We ran r2SCAN+D4 on monoclinic LaAsS in P2_1/m and found that its quadrupole resonance frequency of ⁷⁵As is 115.6 MHz.